First-principles data

We ran r²SCAN on Co5MoTaW [Cm] and found that its lowest ω_opt(Γ) (< 0 if imaginary) is 78.27 1/cm.

When Al2Cu4Y [I4/mmm] (under biaxial strain of -1.2% in the (001) plane) is calculated with PET-MAD-S 1.6 (machine-learned potential), the E_strain is 3.790 meV/atom and the mean in-plane stress σ∥ (positive = tensile) is -3.508 GPa.